With DFT-PBEsol, we obtain for the (100) surface plane of La₃Cu (Imm2) (7.2-Å-thick slab) a surface formation energy of 0.98 J m⁻².
With DFT-PBEsol, we obtain for the (010) surface plane of PuNiC₂ (Amm2) (6.8-Å-thick slab) a surface formation energy of 2.33 J m⁻².
Calculations on the (110) surface of Rb2RhCo2S4 (Fmmm) (9.8 Å film) with PET-OMat-S (machine-learned potential) yield a surface formation energy of 0.70 J m⁻².
With DFT-HSE06, we obtain for the (10-10) surface plane of Ti₂Al (P6₃/mmc) (3.9-Å-thick slab) (remark: doubtful: it includes the strain energy of another functional's geometry) a surface formation energy of 2.46 J m⁻².
Calculations on the (100) surface plane of FrTl₂Cl₃ (I4/mmm) (4.7-Å-thick slab) with DFT-HSE06 yield a surface formation energy of 0.10 J m⁻².
Calculations on the (11-20) surface plane of Sc₄Zn₃Al (R-3m) (7.0-Å-thick slab) with DFT-HSE06 (remark: doubtful: it includes the strain energy of another functional's geometry) yield a surface formation energy of 1.44 J m⁻².
With HISS, we obtain for the (11-20) surface of CsAgTeCl6 (P312) (3.5 Å film) (remark: doubtful: it includes the strain energy of another functional's geometry) a surface formation energy of 0.27 J m⁻².
Calculations on the (10-10) surface plane of Ta₂RuN₃ (P-62m) (8.9-Å-thick slab) with r2SCAN+SOC yield a surface formation energy of 3.20 J m⁻².
Calculations on the (101) surface plane of ZrCo₂Ni₄ (I4/mmm) (11.0-Å-thick slab) with PET-OMat-S (machine-learned potential) yield a surface formation energy of 2.23 J m⁻².
With DFT-PBEsol, we obtain for the (100) surface plane of BaMgGa₃ (I-4m2) (11.3-Å-thick slab) a surface formation energy of 0.85 J m⁻².
With DFT-PBEsol, we obtain for the (010) surface of Y2Rh2Zn (C2/c) (5.3 Å film) a surface formation energy of 1.48 J m⁻².
With MS-PBEl, we obtain for the (100) surface of La5Ir2Zn5 (C2/m) (11.5 Å film) (remark: doubtful: it includes the strain energy of another functional's geometry) a surface formation energy of 0.88 J m⁻².
Calculations on the (110) surface plane of MgZrRhIn (F-43m) (9.3-Å-thick slab) with sX-LDA (remark: doubtful: it includes the strain energy of another functional's geometry) yield a surface formation energy of 1.50 J m⁻².
With DFT-PBEsol, we obtain for the (0001) surface plane of NbNi₃ (P6₃/mmc) (4.3-Å-thick slab) a surface formation energy of 2.32 J m⁻².
Calculations on the (001) surface plane of Cs₂AgCl (Cmcm) (19.5-Å-thick slab) with BEEF-vdW (remark: doubtful: it includes the strain energy of another functional's geometry) yield a surface formation energy of 0.18 J m⁻².
Calculations on the (11-20) surface plane of LaPtPdIn (R3m) (4.6-Å-thick slab) with r2SCAN+SOC yield a surface formation energy of 1.08 J m⁻².
Calculations on the (001) surface plane of Ti₅MnPt₆ (Immm) (17.6-Å-thick slab) with SevenNet-0 (machine-learned potential) yield a surface formation energy of 1.38 J m⁻².
With optB88-vdW, we obtain for the (110) surface plane of Rh₃PtAl₄ (P4/mmm) (10.4-Å-thick slab) (remark: doubtful: it includes the strain energy of another functional's geometry) a surface formation energy of 1.68 J m⁻².
With PBEsol+D3, we obtain for the (10-10) surface plane of Zn₆Se₅Te (P31m) (18.1-Å-thick slab) (remark: doubtful: it includes the strain energy of another functional's geometry) a surface formation energy of 0.59 J m⁻².
Calculations on the (101) surface of Hf2MnB2 (P4/mbm) (5.8 Å film) with DFT-HSE06 (remark: doubtful: it includes the strain energy of another functional's geometry) yield a surface formation energy of 2.75 J m⁻².
Calculations on the (100) surface plane of Mg₃La₂Pd₂ (C2/m) (9.6-Å-thick slab) with DFT-PBEsol yield a surface formation energy of 1.10 J m⁻².
With r2SCAN+rVV10, we obtain for the (110) surface plane of TaMoNiAl (F-43m) (10.8-Å-thick slab) a surface formation energy of 2.60 J m⁻².
With PET-OMat-S (machine-learned potential), we obtain for the (010) surface plane of LaCoC (P2₁/c) (9.3-Å-thick slab) a surface formation energy of 1.09 J m⁻².
With DFT-r2SCAN, we obtain for the (110) surface plane of Ta₈Mo (I4/mmm) (13.9-Å-thick slab) a surface formation energy of 2.63 J m⁻².
Calculations on the (001) surface plane of ZnVO₃ (P-1) (19.9-Å-thick slab) with DFT-HSE06 yield a surface formation energy of 0.49 J m⁻².
With DFT-HSE06, we obtain for the (010) surface plane of PbSnS₂ (C2/m) (8.2-Å-thick slab) (remark: doubtful: it includes the strain energy of another functional's geometry) a surface formation energy of 0.11 J m⁻².
Calculations on the (101) surface plane of Sc₃Ir₂Ni (P4/mmm) (12.0-Å-thick slab) with WC (remark: doubtful: it includes the strain energy of another functional's geometry) yield a surface formation energy of 2.20 J m⁻².
Calculations on the (11-20) surface plane of ordered Mg₀.₂₅Zn₀.₇₅Rh (R-3m) (4.2-Å-thick slab) with DFT-r2SCAN yield a surface formation energy of 1.80 J m⁻².
With DFT-PBEsol, we obtain for the (110) surface plane of Sc₄ZrCu₅ (P4/mmm) (9.0-Å-thick slab) a surface formation energy of 1.46 J m⁻².
With r2SCAN-L, we obtain for the (001) surface plane of Ir₂Ni (Pnma) (15.8-Å-thick slab) (remark: doubtful: it includes the strain energy of another functional's geometry) a surface formation energy of 2.34 J m⁻².
Calculations on the (100) surface plane of Ir₂NiO₆ (P4₂/mnm) (8.9-Å-thick slab) with DFT-PBEsol yield a surface formation energy of 1.82 J m⁻².
Calculations on the (010) surface of Cs2ZnSi (Cmcm) (7.8 Å film) with HSE12s (remark: doubtful: it includes the strain energy of another functional's geometry) yield a surface formation energy of 0.25 J m⁻².